Calculated properties

When MgHgTe2 (No. 31) is calculated with HSE12s, the calculated VBM–CBM gap is 1.36 eV.
When HfNb3Rh12 (No. 229) is calculated with PET-OMAD-S (machine-learned potential), the G_Hill is 136.9 GPa, the Young's modulus E in the Hill approximation is 345.2 GPa, the frequency of the highest optical mode at Γ in the computed cell is 220.9 cm-1, the mixing enthalpy with respect to Pm-3m NbRh3 and Pm-3m HfRh3 is -8.319 meV per atom, the ν_VRH is 0.261 and the speed of sound (longitudinal, polycrystalline) is 5.872 km/s.
We ran TPSS on Ru3Ni2Al5 (No. 10) (remark: doubtful: it includes the strain energy of another functional's geometry) and found that its formation enthalpy is -0.71 eV/atom.
We ran r²SCAN on RbLiWO4(100) (No. 82) (slab thickness = 8.6 Å) and found that its conduction band minimum below the vacuum level is 2.35 eV.
When In2MnMoO6 (R3) is calculated with GGA-PBEsol, the R(589 nm) is 13.48 %, the index of refraction n for 589 nm light is 2.091, the optical constant k at λ = 589 nm is 0.335, the index of refraction n for 193 nm light is 1.787 and the optical constant k at λ = 193 nm is 1.277.
We ran GGA-PBEsol on RaPtBr5Cl (Cm) (remark: doubtful) and found that its average electron effective mass is 0.36 m_0.
When NaSr2O6At (No. 225) is calculated with HSE, the formation enthalpy is -1.67 eV/atom.
When magnesium silicide (No. 129) is calculated with r²SCAN, the D(E) averaged from about 0.2 eV below to about 0.2 eV above E_F is 0.255 states/eV per atom.